Calculated properties

We ran DFT (r2SCAN) on AsPO5 (P212121, #19) and found that its powder SHG coefficient is 0.24 pm/V, its largest nonlinear optical coefficient d with fundamental and second harmonic polarised in the same direction is 0.32 pm/V and its Miller's rule coefficient Δ is 0.026 pm/V.